1. alpha-Al2O3 in R-3c, Mg on Al's site next to interstitial Cu, in its lowest form at each charge: HSE06 hybrid DFT (remark: the supercell may bias an open shell's anisotropy; not checked against measurements) slope of the formation energy with tensile biaxial strain in the (001) plane (charge +1, Fermi level at the valence band top) -95 meV/%, slope of the formation energy with tensile strain under uniaxial stress along [100] (charge +1, Fermi level at the valence band top, minimum over orientations) -65 meV/%, slope of the formation energy with tensile strain under uniaxial stress along [100] (charge +1, Fermi level at the valence band top, maximum over orientations) -15 meV/%